Q: What does DD-PBE0 on HSE06 geometries give for the oxygen-hafnium pair (O_i–Hf_La) in A-lanthanum oxide (charge 0, spin 1/2, about Cs symmetry, nucleus: La with 7 O at 2.37 to 2.72 Å, 2.42 Å from the atom with the most spin) (remark: this charge is never the stable one; the isotropic part lacks core polarization)?
A: The isotropic HFCC for lanthanum-139 is 62.5 MHz and the axial component T of the ¹³⁹La A-tensor (A∥ = a_iso + 2T) is 21.4 MHz.